First-principles data

Calculations on YSc₅S₆ (C2/m) with GGA-PBEsol yield an elastic Debye temperature of 472.8 K.
Calculations on Zr₆RuSe₂ (P6̄2m) with HSE12s yield an elastic Debye temperature of 367.0 K.
With GGA-PBEsol, we obtain for La₆CO₅ (C2/m) an elastic Debye temperature of 383.2 K.
Calculations on TiNbMo (P3m1) with GGA-PBEsol yield an elastic Debye temperature of 318.8 K.
Calculations on In₂S₂Se (C2/c) with GGA-PBEsol yield an elastic Debye temperature of 240.4 K.
With SevenNet-l3i5 (machine-learned potential), we obtain for K₂HfH₂F₄ (Amm2) an elastic Debye temperature of 301.8 K.
With MACE-MPA-0+D3(BJ) (machine-learned potential), we obtain for Ga₅NP₄ (I4̄) an elastic Debye temperature of 390.1 K.
Calculations on Y₈RuCu₂ (C2/m) with GGA-PBEsol yield an elastic Debye temperature of 232.0 K.